First-principles data

Compound  Symmetry  Theory  Volume [Å³ per atom]
pyrite-type MgSe2  Pa-3  WC  22.7